{"compound": "In₂Si₂S₃O₃", "space_group": "P1", "system": "uniaxially strained by -1% along [001]", "method": "HSE", "longest Si–X distance (X = first-shell neighbor) [Å]": 1.645, "mean lateral strain ε_lat [%]": 0.271}
{"compound": "open-framework Si (Si24)", "space_group": "Cmcm", "system": "-0.5% biaxial strain in the (010) plane", "method": "HSE", "longest Si–X distance (X = first-shell neighbor) [Å]": 2.371, "strain component in the direction normal to (010) [%]": 0.201}